Crystal	Space group	Case	Functional	Remark	Result
w-ZnO:Cd with Cd at 25% of cation sites	-	(0001) growth plane, 0% biaxial strain, one quasi-random Zn36Cd12O48 simulation cell, free of domain walls	r²SCAN	not checked against measurements	elastic constant C11 185 GPa; elastic constant C12 121 GPa; elastic constant C13 108 GPa; elastic constant C33 184 GPa; elastic constant C44 32 GPa
gaseous Y(OH)(OiPr)2	-	name: hydroxodiisopropoxoyttrium	PBE0-D3(BJ)//ωB97X-D3(BJ)	not checked against measurements	vertical ionization energy 8.71 eV; adiabatic ionization energy 8.34 eV; vertical electron affinity 0.31 eV; adiabatic electron affinity 0.51 eV; anion vertical detachment energy 0.71 eV
ZrF4 (β polymorph), (100) surface	-	reaction Zr* + 4 F* + 2 N2H4(g) → Zr vacancy + ZrF4(N2H4)2(g) at a top Zr atom (originally bonded to 6 F), 1.54 nm² supercell	rev-vdW-DF2//r²SCAN+rVV10	not checked against measurements	overall reaction energy per atom removed 0.59 eV
amorphous In-Ga-Zn oxide (In:Ga:Zn = 1:1:2)	-	O atom (bonded to 2 In and 2 Zn at 1.97 to 2.17 Å), defect-free, quenched sample 7	r²SCAN with semicore states	such values missed their lab check; a learned potential made the glass; the sign means little, as η is near 1	quadrupole coupling C_Q of ¹⁷O -1.55 MHz
gas-phase dissociative electron attachment e⁻ + SiCl3(OtBu) → SiCl3 + OtBu⁻	-	-	CCSD(T)//ωB97X-D3(BJ)	not checked against measurements	thermochemical threshold energy at 0 K 3.33 eV
hexagonal gallium nitride	-	defect pair of a substitutional scandium impurity at the gallium site and a substitutional boron impurity at the gallium site (Sc_Ga–B_Ga), charge +1, Cs symmetry, local vibrational mode: the 5th highest of 8, mostly of atoms other than the defect's B, in a phonon gap	r²SCAN	-	share of the mode's kinetic energy (on an N 1.53 Å from the defect's B, the higher in share of 2 such) 0.45; share of the mode's kinetic energy (on an N 1.53 Å from the defect's B, the lower in share of 2 such) 0.40
hydroxylated m-HfO2(-111) slab with 2.3 singly coordinated and 2.3 bridge-bonded OH groups per nm² of surface	-	C atom (bonded to O and Co; C-O 1.14 Å, C-Co 1.78 Å) of intact adsorbed Co(CO)3(NO), surface concentration Γ = 0.76 nm⁻²	HSE06 ΔSCF on r²SCAN+rVV10 geometries	not checked against measurements; a bond of the surface opens; less sure, as electrons probably drifted into a level that the hole pulls down	core-level C 1s binding-energy shift (relative to C bonded to O and Co in gaseous Co(CO)3(NO)) -1.74 eV
HfZrO4 (HZO)	Pc	defect pair of hydrogen at an interstitial site and a substitutional yttrium impurity at the hafnium site (H_i–Y_Hf), polar orthorhombic phase, Hf and Zr in alternate (001) planes, charge -2, atom: Hf with 7 O at 2.08 to 2.37 Å and 1 H at 2.09 Å, 2.1 Å from the defect	HSE06 ΔSCF on r²SCAN geometries	such values missed their lab check, which had only other elements; the frozen core may make Hf's shifts 10 to 20% too large	core-level Hf 4f binding-energy shift (relative to the perfect crystal) -0.33 eV